## B2 RuV (Pm-3m), (110) surface plane, 16.8 Å film
DFT (r2SCAN) results
mean nearest-neighbour distance: 2.529 angstrom
distance between the top and bottom atomic planes of the slab: 14.94 angstrom
min. internuclear distance: 2.413 angstrom

## tetragonal CdPd₂Ce₂ (P4/mbm), (100) surface plane, 3.8 Å film
DFT (PBEsol) results
mean nearest-neighbour distance: 2.713 angstrom
distance between the top and bottom atomic planes of the slab: 2.693 angstrom
min. internuclear distance: 2.684 angstrom

## Ti2MoAl, (110) film, about 14 Å thick, with W for the outermost Ti
DFT (PBEsol) results
mean nearest-neighbour distance: 2.639 angstrom
z_max − z_min of the atomic positions: 12.05 angstrom
nearest-neighbor distance between a substituted site and the rest of the film: 2.545 angstrom

## tetragonal Cu₂STe (P4mm), freestanding sheet, 3 layers
r²SCAN+D3(BJ) results
mean nearest-neighbour distance: 2.358 angstrom
z_max − z_min of the atomic positions: 14.43 angstrom
average spacing between neighboring layers: 5.619 angstrom

## BaIrAs2 (Cmcm), (001) surface, 4.5 Å film
DFT (r2SCAN) results
mean nearest-neighbour distance: 2.668 angstrom
distance between the top and bottom atomic planes of the slab: 2.833 angstrom
min. internuclear distance: 2.366 angstrom

## monoclinic Al₂CoSi₂ (C2/m), (010) surface plane, 7.3 Å film
DFT (r2SCAN) results
mean nearest-neighbour distance: 2.321 angstrom
distance between the top and bottom atomic planes of the slab: 5.847 angstrom
min. internuclear distance: 2.237 angstrom

## monoclinic Co₄FeGe (C2/m), (100) surface plane, 14.9 Å film
DFT (PBEsol) results
mean nearest-neighbour distance: 2.411 angstrom
distance between the top and bottom atomic planes of the slab: 13.45 angstrom
min. internuclear distance: 2.363 angstrom

## tetragonal RuMo₂Ti₂ (I4/mmm), (110) surface plane, 6.5 Å film
DFT (r2SCAN) results
mean nearest-neighbour distance: 2.582 angstrom
distance between the top and bottom atomic planes of the slab: 4.322 angstrom
min. internuclear distance: 2.543 angstrom

## monoclinic BaSiSe₃ (C2/m), (001) surface plane, 10.7 Å film
hybrid DFT (HSE06) results
mean nearest-neighbour distance: 2.451 angstrom
distance between the top and bottom atomic planes of the slab: 8.174 angstrom
min. internuclear distance: 2.204 angstrom

## AgCd2AlO4 (I-42m), (100) surface, 12.6 Å film
hybrid DFT (HSE06) results
mean nearest-neighbour distance: 1.921 angstrom
distance between the top and bottom atomic planes of the slab: 12.04 angstrom
min. internuclear distance: 1.728 angstrom

## monoclinic W₂Ca₂N₅ (C2/m), (001) surface plane, 22.8 Å film
DFT (r2SCAN) results
mean nearest-neighbour distance: 1.976 angstrom
distance between the top and bottom atomic planes of the slab: 21.73 angstrom
min. internuclear distance: 1.763 angstrom

## orthorhombic Co₅Fe₂Ge (Pbam), (100) surface plane, 4.9 Å film
DFT (PBEsol) results
mean nearest-neighbour distance: 2.328 angstrom
distance between the top and bottom atomic planes of the slab: 4.016 angstrom
min. internuclear distance: 2.301 angstrom

## rhombohedral Ga₅N₂As₂Sb (R3m), (11-20) surface plane, 3.7 Å film
DFT (r2SCAN) results
mean nearest-neighbour distance: 2.155 angstrom
distance between the top and bottom atomic planes of the slab: 3.081 angstrom
min. internuclear distance: 1.859 angstrom

## tetragonal Ag₄RuY₅ (P4/mmm), (101) surface plane, 10.3 Å film
DFT (r2SCAN) results
mean nearest-neighbour distance: 2.962 angstrom
distance between the top and bottom atomic planes of the slab: 10.07 angstrom
min. internuclear distance: 2.642 angstrom

## cubic InCu₂Mg (Fm-3m), (110) surface plane, 8.9 Å film
DFT (r2SCAN) results
mean nearest-neighbour distance: 2.651 angstrom
distance between the top and bottom atomic planes of the slab: 7.614 angstrom
min. internuclear distance: 2.571 angstrom

## orthorhombic Zn₅VHf₆ (Cmmm), (010) surface plane, 13.9 Å film
DFT (PBEsol) results
mean nearest-neighbour distance: 2.738 angstrom
distance between the top and bottom atomic planes of the slab: 11.63 angstrom
min. internuclear distance: 2.595 angstrom

## rhombohedral ZrYP₂ (R-3m), (10-10) surface plane, 8.8 Å film
DFT (r2SCAN) results
mean nearest-neighbour distance: 2.584 angstrom
distance between the top and bottom atomic planes of the slab: 8.023 angstrom
min. internuclear distance: 2.470 angstrom

## orthorhombic Ni₅Ge (Cmmm), (010) surface plane, 10.4 Å film
DFT (PBEsol) results
mean nearest-neighbour distance: 2.427 angstrom
distance between the top and bottom atomic planes of the slab: 8.517 angstrom
min. internuclear distance: 2.413 angstrom

## tetragonal RuCeAsO (P4/nmm), (101) surface plane, 10.8 Å film
DFT (PBEsol) results
mean nearest-neighbour distance: 2.309 angstrom
distance between the top and bottom atomic planes of the slab: 9.460 angstrom
min. internuclear distance: 2.149 angstrom

## orthorhombic Cu₂GeSe₃ (Cmc2₁), (100) surface plane, 11.7 Å film
hybrid DFT (HSE06) results
mean nearest-neighbour distance: 2.360 angstrom
distance between the top and bottom atomic planes of the slab: 9.960 angstrom
min. internuclear distance: 2.321 angstrom

## hexagonal ScLuO₃ (P6₃/mmc), (11-20) surface plane, 3.5 Å film
hybrid DFT (HSE06) results
mean nearest-neighbour distance: 2.023 angstrom
distance between the top and bottom atomic planes of the slab: 2.112 angstrom
min. internuclear distance: 1.913 angstrom

## Ir2CoAl, (11-20) film, about 8 Å thick, with Zn for the outermost Al
DFT (PBEsol) results
mean nearest-neighbour distance: 2.449 angstrom
z_max − z_min of the atomic positions: 6.975 angstrom
nearest-neighbor distance between a substituted site and the rest of the film: 2.524 angstrom

## Ca3MgIn4 (P4/mmm), (110) surface, 13.1 Å film
DFT (r2SCAN) results
mean nearest-neighbour distance: 3.186 angstrom
min. internuclear distance: 3.009 angstrom

## tetragonal AuAgCs₂Cl₂Br₄ (I4/mmm), (100) surface plane, 7.5 Å film
hybrid DFT (HSE06) results
mean nearest-neighbour distance: 2.646 angstrom
distance between the top and bottom atomic planes of the slab: 7.428 angstrom
min. internuclear distance: 2.346 angstrom

## monoclinic RuSc₂GeSi (C2/m), (010) surface plane, 8.1 Å film
DFT (r2SCAN) results
mean nearest-neighbour distance: 2.533 angstrom
distance between the top and bottom atomic planes of the slab: 6.447 angstrom
min. internuclear distance: 2.290 angstrom

## tetragonal MoTa₆ (I4/mmm), (001) surface plane, 11.5 Å film
DFT (r2SCAN) results
mean nearest-neighbour distance: 2.763 angstrom
distance between the top and bottom atomic planes of the slab: 9.479 angstrom
min. internuclear distance: 2.738 angstrom

## monoclinic Pt₄Rh₃Cr₂ (C2/m), (100) surface plane, 8.1 Å film
DFT (r2SCAN) results
remark: not the ground state; doubtful
mean nearest-neighbour distance: 2.624 angstrom
distance between the top and bottom atomic planes of the slab: 6.580 angstrom
min. internuclear distance: 2.595 angstrom

## Ni₅Pd₇, (100) slab, about 11 Å thick, with Cu for the outermost Ni
DFT (PBEsol) results
mean nearest-neighbour distance: 2.535 angstrom
z_max − z_min of the atomic positions: 9.240 angstrom
nearest-neighbor distance between a substituted site and the rest of the film: 2.488 angstrom

## MnCoO4 (C2/m), sheet, 2 layers
r²SCAN+D3(BJ) results
mean nearest-neighbour distance: 1.873 angstrom
z_max − z_min of the atomic positions: 6.387 angstrom
average spacing between neighboring layers: 4.491 angstrom

## HfNb2WN4 (P-6m2), (11-20) surface, 5.9 Å film
DFT (r2SCAN) results
mean nearest-neighbour distance: 2.067 angstrom
distance between the top and bottom atomic planes of the slab: 4.505 angstrom
min. internuclear distance: 1.988 angstrom

## tetragonal NiCo₂B (I-4), (100) surface plane, 8.4 Å film
DFT (r2SCAN) results
mean nearest-neighbour distance: 2.046 angstrom
distance between the top and bottom atomic planes of the slab: 7.685 angstrom
min. internuclear distance: 1.963 angstrom

## Ir3InAl2 (P4/mmm), (110) surface, 10.5 Å film
DFT (r2SCAN) results
mean nearest-neighbour distance: 2.580 angstrom
distance between the top and bottom atomic planes of the slab: 9.243 angstrom
min. internuclear distance: 2.496 angstrom